Compound & Space group & System & Functional & Energy relative to the unstrained cell [meV/atom] & Mean in-plane stress, positive in tension [GPa] \\
\hline
CuHgNaSe4Sn & #82 & under biaxial strain of -2.4% in the (110) plane & DFT (PBEsol) & 7.003 & -1.719 \\